At the HSE06 on r2SCAN+rVV10 geometries level, the polar Pca2₁ phase of HfO2 with 6.25 cat.% Al and 6.25 cat.% Nb (stress-free, one Hf28Al2Nb2O64 SQS, homogeneous ferroelectric reversal, oxygen shifting across the cation planes via the Pbcm phase) (remark: not checked against measurements) shows a ΔEsw (switching barrier) of 183.9 meV per formula unit.
According to HSE06 on r2SCAN+rVV10 geometries, HfO2 (polar orthorhombic Pca2₁) doped with Sr on 3.12% of the cation sublattice and charge-balanced by vacancies on 1.56% of O sites ((001)-oriented film at 0% epitaxial strain, biaxial, one Hf31SrO63 special quasirandom structure, uniform switching in which polar layers become spacers and vice versa) (remark: not checked against measurements; the band's highest image may be no saddle) has a ΔEsw (switching barrier) of 70.2 meV per formula unit.